monoclinic ZrAuCsF$_{6}$ (C2), with the lattice vectors of CsInZrF$_{6}$ by PBEsol -> minimum optical phonon frequency ω$_{min}$ at the Γ point (imaginary modes negative) -154.3 cm^-1, average high-frequency dielectric constant 2.225, directionally averaged long-wavelength refractive index 1.492
tetragonal ordered AlP$_{0.75}$As$_{0.25}$ (P$\bar{4}$m2), uniaxially strained by -0.8% along [100] by PBEsol -> minimum optical phonon frequency ω$_{min}$ at the Γ point (imaginary modes negative) 91.03 cm^-1, average κ$_{L}$ at 300 K 41.23 W m⁻¹ K⁻¹, 300 K lattice thermal conductivity (LTC) transverse to the c axis 46.27 W m⁻¹ K⁻¹, c-axis lattice thermal conductivity at 300 K 31.14 W m⁻¹ K⁻¹, κ$_{l}$,avg (300 K, no isotope scattering) 41.23 W m⁻¹ K⁻¹
orthorhombic Li$_{4}$Rb$_{2}$PSb (Pmm2), with the lattice vectors of Cs$_{2}$Li$_{4}$PSb by r2SCAN -> minimum optical phonon frequency ω$_{min}$ at the Γ point (imaginary modes negative) 31.90 cm^-1
3R-InCuO$_{2}$, uniaxially strained by -0.75% along [11$\bar{2}$0] by r2SCAN -> minimum optical phonon frequency ω$_{min}$ at the Γ point (imaginary modes negative) 127.4 cm^-1
Al5N4Sb (R3m) by r2SCAN -> minimum optical phonon frequency ω$_{min}$ at the Γ point (imaginary modes negative) 33.62 cm^-1
CdZn3O4 (P-4m2), +1% uniaxial strain along [001], other dimensions held by MACE-MPA-0 (machine-learned potential) -> minimum optical phonon frequency ω$_{min}$ at the Γ point (imaginary modes negative) 66.92 cm^-1
rhombohedral Cd$_{3}$Mg$_{2}$SeTe$_{4}$ (R3m) by r2SCAN -> minimum optical phonon frequency ω$_{min}$ at the Γ point (imaginary modes negative) 22.48 cm^-1
CsIrO2 (P-3m1) by optB86b-vdW -> minimum optical phonon frequency ω$_{min}$ at the Γ point (imaginary modes negative) 37.53 cm^-1
monoclinic ScPO$_{4}$ (P2$_{1}$/c) by PET-OMAD-S (machine-learned potential) -> minimum optical phonon frequency ω$_{min}$ at the Γ point (imaginary modes negative) 43.44 cm^-1
rhombohedral LiLaSTe (R$\bar{3}$m) by r2SCAN -> minimum optical phonon frequency ω$_{min}$ at the Γ point (imaginary modes negative) 53.27 cm^-1, average high-frequency dielectric constant 5.954, directionally averaged long-wavelength refractive index 2.440, signed birefringence (n$_{ε}$ − n$_{ω}$) -0.035
cubic LiRbSO$_{4}$ (F$\bar{4}$3m) by SevenNet-0 (machine-learned potential) -> minimum optical phonon frequency ω$_{min}$ at the Γ point (imaginary modes negative) -89.99 cm^-1
tetragonal Al$_{5}$PtMg (P4/mmm) by MACE-MPA-0 (machine-learned potential) -> minimum optical phonon frequency ω$_{min}$ at the Γ point (imaginary modes negative) 124.7 cm^-1
trigonal CMo$_{2}$ (P$\bar{3}$m1), -0.75% biaxial strain parallel to (10$\bar{1}$0) by PET-OMAD-S (machine-learned potential) -> minimum optical phonon frequency ω$_{min}$ at the Γ point (imaginary modes negative) 173.4 cm^-1
D1a WNi$_{4}$ by r2SCAN -> minimum optical phonon frequency ω$_{min}$ at the Γ point (imaginary modes negative) 179.4 cm^-1
CaBiAsO6 (P312) by MACE-MPA-0 (machine-learned potential) -> minimum optical phonon frequency ω$_{min}$ at the Γ point (imaginary modes negative) 106.1 cm^-1
Tb2O2S (P-3m1) by SevenNet-0 (machine-learned potential) -> minimum optical phonon frequency ω$_{min}$ at the Γ point (imaginary modes negative) 96.50 cm^-1
beta-V$_{2}$O$_{5}$, uniaxial [100] strain of +2.4%, laterally clamped by rVV10 -> minimum optical phonon frequency ω$_{min}$ at the Γ point (imaginary modes negative) 79.46 cm^-1
cubic InY$_{3}$N (Pm$\bar{3}$m), +2.25% biaxial strain parallel to (001) by PET-OMat-S (machine-learned potential) -> minimum optical phonon frequency ω$_{min}$ at the Γ point (imaginary modes negative) 99.71 cm^-1
tetragonal Hf$_{3}$Si$_{2}$ (P4/mbm), (001)-plane biaxial strain: +1%, cell clamped out of plane by PET-OMat-S (machine-learned potential) -> minimum optical phonon frequency ω$_{min}$ at the Γ point (imaginary modes negative) 96.79 cm^-1
Mo4S3SeTe4 (P3m1) by rVV10 -> minimum optical phonon frequency ω$_{min}$ at the Γ point (imaginary modes negative) 15.20 cm^-1
trigonal In$_{6}$As$_{5}$N (P31m) by PBEsol -> minimum optical phonon frequency ω$_{min}$ at the Γ point (imaginary modes negative) 41.84 cm^-1
monoclinic Al$_{3}$NiCo$_{2}$ (C2/m) by r2SCAN -> minimum optical phonon frequency ω$_{min}$ at the Γ point (imaginary modes negative) 167.8 cm^-1
rhombohedral Pd$_{4}$Mo (R$\bar{3}$m), -1.5% biaxial strain parallel to (0001) by r2SCAN -> minimum optical phonon frequency ω$_{min}$ at the Γ point (imaginary modes negative) 52.07 cm^-1
monoclinic Fe$_{2}$Y$_{2}$CSi$_{2}$ (C2/m), pressure: 1.5 GPa by PET-OMat-S (machine-learned potential) -> minimum optical phonon frequency ω$_{min}$ at the Γ point (imaginary modes negative) 154.6 cm^-1